[PET-OMAD-S (machine-learned potential)] tetragonal ordered Mg0.5Cd0.5S0.5Se0.5 (No. 123) (remark: without LO-TO splitting): maximum zone-center phonon frequency (no LO-TO splitting) = 232 1/cm
[r2SCAN] tetragonal Ag5InSn2 (No. 139): lattice constant a = 6.104 Å, lattice parameter c = 8.541 Å
[r2SCAN] tetragonal MnPt12In3 (No. 123), neutral Mn-on-In antisite defect (Mn(In)) (site 2 of 2), periodic cell with 32 atoms: mean density of states in a window of roughly ±0.4 eV centred on E_F = 0.671 states/eV per atom, spin polarisation in the vicinity of the Fermi level = 10.60 %, total spin magnetic moment of the cell = 13.15 Bohr magnetons, maximum site-projected spin moment = 4.085 Bohr magnetons
[HISS] Sr2Mn2SnO8 (C2/m), (110) surface, 15.5 Å film: maximum site-projected spin moment = 2.796 Bohr magnetons
[HSE06] trigonal ordered TiTa0.5Nb0.5C (No. 156): mean density of states in a window of roughly ±0.4 eV centred on E_F = 0.513 states/eV per atom
[PBEsol] tetragonal Cs2InBr5 (No. 107): ΔH_f = -1.50 eV/atom
[MACE-MPA-0 (machine-learned potential)] orthorhombic Sc4Sb3Se (No. 25), neutral Sc-on-Sb antisite defect (Sc(Sb)) (site 1 of 3), 32-atom cell, chemical potentials of the pure elements: E_f = 3.34 eV
[rev-vdW-DF2] trigonal Bi4As2Se3 (No. 164): calculated HOMO-LUMO gap = 0.086 eV
[SevenNet-l3i5 (machine-learned potential)] tetragonal YB4(101) surface (No. 127), 3.5 Å thick film: E_surf = 2.08 J m⁻²
[v2-sregTM] rhombohedral PtAl4Si (No. 166), neutral Al-on-Si antisite defect (Al(Si)), periodic cell with 24 atoms (remark: doubtful): mean density of states in a window of roughly ±0.4 eV centred on E_F = 0.332 states/eV per atom
[r2SCAN] rhombohedral La4N2O (No. 166): mean density of states in a window of roughly ±0.2 eV centred on E_F = 0.608 states/eV per atom
[PBEsol] rhombohedral Ta5Ga2C3 (No. 166), Si atom occupying a Ga lattice site (Si(Ga)), 1 out of 8: substitution energy = 0.08 eV